r2SCAN+rVV10 run on C15H11CuN11 (P-1) finished: number of 1s electrons per hydrogen atom in filled states = 0.7, H 1s-band center vs. VBM (occupied states) = -6.35 eV
r2SCAN+rVV10 run on tetragonal ordered SrSnAs₀.₅P₀.₅ (P4mm, #99) finished: number of 5s electrons per tin atom in filled states = 1.5, EF-referenced center of mass of the occupied Sn 5s partial DOS = -7.23 eV, number of 5p electrons per tin atom in filled states = 2.5, number of 4s electrons per arsenic atom in filled states = 1.7, EF-referenced center of mass of the occupied As 4s partial DOS = -10.33 eV, number of 4p electrons per arsenic atom in filled states = 4.4
r2SCAN run on tetragonal C1 Ir1 La2 Pd1 (P4/mmm, #123) finished: number of 4d electrons per palladium atom in filled states = 9.4, EF-referenced center of mass of the occupied Pd 4d partial DOS = -2.68 eV, number of 2p electrons per carbon atom in filled states = 3.2, EF-referenced center of mass of the occupied C 2p partial DOS = -3.62 eV
r2SCAN run on hexagonal C2 Nb4 S1 Zn1 (P6̄m2, #187) finished: number of 4d electrons per niobium atom in filled states = 4.2, EF-referenced center of mass of the occupied Nb 4d partial DOS = -3.56 eV, number of 3d electrons per zinc atom in filled states = 9.9, EF-referenced center of mass of the occupied Zn 3d partial DOS = -7.00 eV, number of 2p electrons per carbon atom in filled states = 3.2, EF-referenced center of mass of the occupied C 2p partial DOS = -4.85 eV
r2SCAN+U run on orthorhombic Ba1 Fe2 Nb2 O9 (Fmm2, #42) finished: number of 5p electrons per barium atom in filled states = 5.9, Ba 5p-band center vs. VBM (occupied states) = -9.86 eV, number of 3d electrons per iron atom in filled states = 5.7, Fe 3d-band center vs. VBM (occupied states) = -6.19 eV, number of 4d electrons per niobium atom in filled states = 2.5, Nb 4d-band center vs. VBM (occupied states) = -3.81 eV
r2SCAN run on monoclinic C3 Mo2 Sc4 Si3 (C2/c, #15) finished: number of 3d electrons per scandium atom in filled states = 1.9, EF-referenced center of mass of the occupied Sc 3d partial DOS = -2.64 eV, number of 4d electrons per molybdenum atom in filled states = 5.1, EF-referenced center of mass of the occupied Mo 4d partial DOS = -3.34 eV, number of 3p electrons per silicon atom in filled states = 2.9, EF-referenced center of mass of the occupied Si 3p partial DOS = -3.34 eV
r2SCAN+rVV10 run on Y5Te4Se (I4/mmm) finished: number of 4p electrons per selenium atom in filled states = 4.6, EF-referenced center of mass of the occupied Se 4p partial DOS = -5.31 eV
r2SCAN run on tetragonal Mn1 Sn2 (I4/mcm, #140) finished: number of 3d electrons per manganese atom in filled states = 5.7, EF-referenced center of mass of the occupied Mn 3d partial DOS = -3.03 eV, number of 5s electrons per tin atom in filled states = 1.6, EF-referenced center of mass of the occupied Sn 5s partial DOS = -7.18 eV, number of 5p electrons per tin atom in filled states = 2.7, EF-referenced center of mass of the occupied Sn 5p partial DOS = -3.36 eV
r2SCAN run on rhombohedral Fe9 V2 Zr1 (R3̄m, #166) finished: number of 4d electrons per zirconium atom in filled states = 3.1, EF-referenced center of mass of the occupied Zr 4d partial DOS = -2.62 eV, number of 3d electrons per vanadium atom in filled states = 3.8, EF-referenced center of mass of the occupied V 3d partial DOS = -2.03 eV, number of 3d electrons per iron atom in filled states = 6.8, EF-referenced center of mass of the occupied Fe 3d partial DOS = -2.72 eV
r2SCAN+rVV10 run on monoclinic K1 Li1 Se3 Zr1 (P2₁/m, #11) finished: number of 3p electrons per potassium atom in filled states = 6.0, K 3p-band center vs. VBM (occupied states) = -13.38 eV, number of 4d electrons per zirconium atom in filled states = 2.6, number of 4p electrons per selenium atom in filled states = 4.9, Se 4p-band center vs. VBM (occupied states) = -1.89 eV
r2SCAN+rVV10 run on monoclinic As3 K3 Sn1 (Cm, #8) finished: number of 3p electrons per potassium atom in filled states = 6.0, EF-referenced center of mass of the occupied K 3p partial DOS = -15.12 eV, number of 5s electrons per tin atom in filled states = 1.6, EF-referenced center of mass of the occupied Sn 5s partial DOS = -6.82 eV, number of 5p electrons per tin atom in filled states = 2.5, number of 4s electrons per arsenic atom in filled states = 1.7
r2SCAN run on orthorhombic Ca2 Ga1 Ni2 (Immm, #71) finished: number of 3d electrons per nickel atom in filled states = 9.0, EF-referenced center of mass of the occupied Ni 3d partial DOS = -1.59 eV, number of 4s electrons per gallium atom in filled states = 1.5, EF-referenced center of mass of the occupied Ga 4s partial DOS = -6.60 eV, number of 4p electrons per gallium atom in filled states = 3.0, EF-referenced center of mass of the occupied Ga 4p partial DOS = -2.55 eV
r2SCAN run on rhombohedral Ba4 Ir3 O12 Ta1 (R3̄m, #166) finished: number of 2p electrons per oxygen atom in filled states = 5.0, O 2p-band center vs. VBM (occupied states) = -4.18 eV
r2SCAN run on monoclinic Ba3 Ge4 Pd2 (C2/m, #12) finished: number of 4p electrons per germanium atom in filled states = 3.2, EF-referenced center of mass of the occupied Ge 4p partial DOS = -2.30 eV
r2SCAN run on orthorhombic Al1 Au6 Ti5 (Immm, #71) finished: number of 3d electrons per titanium atom in filled states = 2.9, EF-referenced center of mass of the occupied Ti 3d partial DOS = -1.73 eV, number of 5d electrons per gold atom in filled states = 9.6, EF-referenced center of mass of the occupied Au 5d partial DOS = -5.34 eV, number of 3p electrons per aluminum atom in filled states = 2.8, EF-referenced center of mass of the occupied Al 3p partial DOS = -4.27 eV
r2SCAN+rVV10 run on monoclinic In1 Sb1 Se1 (Pm, #6) finished: number of 5s electrons per indium atom in filled states = 1.1, In 5s-band center vs. VBM (occupied states) = -5.66 eV, number of 5p electrons per indium atom in filled states = 1.6, number of 5s electrons per antimony atom in filled states = 1.7, Sb 5s-band center vs. VBM (occupied states) = -8.53 eV, number of 5p electrons per antimony atom in filled states = 3.2